{"formula": "InGaZnO4 (amorphous)", "case": "O atom (neighbours In at 2.09 Å (which has 5 O), In at 2.10 Å (5 O), In at 2.14 Å (5 O); 2.63 Å from the defect) at an O vacancy (charge +2; the missing O was bonded to 2 In and 2 Zn; nearest metals Zn at 2.2 Å, In at 2.4 Å, In at 2.4 Å, Ga at 3.0 Å and Zn at 3.5 Å), 1 eV broadening, energy scale calibrated to ZnO's measured peak", "xc": "r²SCAN with half a core hole", "remark": "such values missed their lab check; a learned potential made the glass; includes a lasting rearrangement of the glass", "E_onset (O K-edge, σ = 0.25 Mb) [eV]": 530.65, "O K-edge XAS centroid (528–548 eV) [eV]": 538.30, "E_peak (O K-edge XAS, peak 1 of 3) [eV]": 532.8, "position of the 2nd of 3 oxygen K-edge absorption peaks [eV]": 535.8, "photon energy at the 3rd of 3 O K-edge absorption maxima [eV]": 538.2}